First-principles data

1. ZnTe0.9375S0.0625/MgTe0.5S0.5 heterostructure (substrate: ZnTe(001)): HSE06 + SOC conduction-band offset (MgTe0.5S0.5 minus ZnTe0.9375S0.0625) 0.139 eV, valence-band offset (ZnTe0.9375S0.0625 minus MgTe0.5S0.5) 0.924 eV, calculated band gap of ZnTe0.9375S0.0625 1.888 eV, calculated band gap of MgTe0.5S0.5 2.951 eV